Computed values

[RPBE] Ir4SnSb3 (iridium tin antimonide) (space group Pmmn), (001) slab (remark: on (001), next to Ir): dissociative adsorption barrier of gas-phase CH4 (RPBE) = 1.61 eV, RPBE transition-state energy for CH4 dissociation = 1.61 eV, DFT-RPBE energy of side-by-side CH4 dissociation products = 1.37 eV